[r2SCAN+rVV10] near-interface N dangling bond back-bonded to two Ga and one Al for Si₃N₄ on polar Al₀.₂₅Ga₀.₇₅N faces, 0.9 Å into the Al0.25Ga0.75N from interface 2, the N face, (000-1), of Al0.25Ga0.75N against Si3N4, total charge 0, reaction: N• + H2 → N-H + H (remark: one path at one site in one model; the released atom ends up bonded, not free; not checked against measurements): energy of the initial state relative to the neutral dangling bond alone and H2 in the gas = -0.01 eV, energy of the transition state relative to the neutral dangling bond alone and H2 in the gas = 0.24 eV, energy of the final state relative to the neutral dangling bond alone and H2 in the gas = -0.59 eV, reaction energy from separated reactants to separated products = -0.18 eV
[r2SCAN+rVV10] SiO₂/Si(001) interface (model 3), Si dangling bond (backed by three Si, a model of the Pb1 centre) near the interface, 1.0 Å into the Si from interface 1, total charge 0, reaction: Si• + H2 → Si-H + H (remark: one path at one site in one model; the same calculation in HSE06 missed its lab check): energy of the initial state relative to the neutral dangling bond alone and H2 in the gas = 0.02 eV, energy of the transition state relative to the neutral dangling bond alone and H2 in the gas = 1.24 eV, energy of the final state relative to the neutral dangling bond alone and H2 in the gas = 1.17 eV, reaction energy from separated reactants to separated products = 1.32 eV
[LC-ωPBE] dangling bond on a Ge atom bound to three Si atoms in the vicinity of the unstrained Si₀.₇₅Ge₀.₂₅(001)–SiO₂ interface, 0.5 Å into the Si0.75Ge0.25 from interface 2, total charge 0, reaction: Ge• + H2 → Ge-H + H (remark: one path at one site in one model; the same calculation in HSE06 missed its lab check): energy of the initial state relative to the neutral dangling bond alone and H2 in the gas = 0.03 eV, energy of the transition state relative to the neutral dangling bond alone and H2 in the gas = 1.32 eV, reaction energy from separated reactants to separated products = 1.24 eV
[DFT-HSE06] undercoordinated C atom with three Si neighbours near the interface of 4H-SiC/SiO₂ on the polar faces of the 4H-SiC, 0.8 Å into the 4H-SiC from interface 2, the C face, (000-1), of 4H-SiC against SiO2, total charge 0, reaction: C• + H2 → C-H + H (remark: one path at one site in one model; the H2 is bound to the site; the released atom ends up bonded, not free; this method missed its lab check): energy of the initial state relative to the neutral dangling bond alone and H2 in the gas = 1.14 eV, energy of the final state relative to the neutral dangling bond alone and H2 in the gas = 0.16 eV, reaction energy from separated reactants to separated products = 0.19 eV
[DFT-HSE06] dangling bond on a silicon atom with two Si and one O nearest neighbors, in the vicinity of the interface of the Si(001)/SiO₂/HfO₂ stack, 0.6 Å into the Si from interface 1, the upper (001) face of Si against SiO2, total charge 0, reaction: Si• + H2 → Si-H + H (remark: one path at one site in one model; the released atom ends up bonded, not free; this method missed its lab check): energy of the initial state relative to the neutral dangling bond alone and H2 in the gas = -0.20 eV, energy of the transition state relative to the neutral dangling bond alone and H2 in the gas = 1.02 eV, energy of the final state relative to the neutral dangling bond alone and H2 in the gas = 0.29 eV, reaction energy from separated reactants to separated products = 1.01 eV